First-principles data

Compound & Symmetry & System & Functional & Result & observed \\
\hline
Ga$_3$BAs$_4$ & P3m1 & - & optB88-vdW & density of states within about 0.4 eV of the Fermi energy 0.036 states/eV per atom & - \\
Ca$_2$RbCl$_5$(100) & Immm & slab thickness = 10.5 Å & DFT (r2SCAN) & conduction band minimum below the vacuum level 1.68 eV & - \\
Cr2FeGaN & P4/mmm & - & HSEsol & largest atomic spin magnetic moment 2.740 Bohr magnetons & - \\
BaKSb & F$\bar{4}$3m & - & hybrid DFT (HSE06) & formation enthalpy -0.91 eV/atom & - \\
chalcopyrite silver aluminum telluride & - & Ta substitutional on Al (TaAl), on 1 of 8 sublattice sites & r²SCANh & calculated maximum bandgap in the neighbourhood of the Fermi energy 1.367 eV; calculated gap between the highest occupied and lowest unoccupied levels 1.367 eV; total spin magnetic moment of the cell 2 Bohr magnetons; largest atomic spin magnetic moment 1.329 Bohr magnetons & undoped AgAlTe2 (I-42d): band gap = 2.27 eV \\
Zn$_3$Cd$_2$SSe$_4$ & C2 & - & DD-PBE0 & calculated maximum bandgap in the neighbourhood of the Fermi energy 2.120 eV; calculated gap between the highest occupied and lowest unoccupied levels 2.120 eV & - \\
Pt2PdB & Cmcm & - & DFT-PBEsol & elastic Debye temperature θ$_D$ 269.1 K & - \\
zircon (ZrSiO$_4$) & - & Se substitutional on O (SeO), on 1 of 32 sublattice sites & DD-RSH-CAM & calculated maximum bandgap in the neighbourhood of the Fermi energy 5.726 eV; calculated gap between the highest occupied and lowest unoccupied levels 5.726 eV & undoped ZrSiO4 (body-centred tetragonal, I41/amd): band gap = 6.5 eV (approximate) \\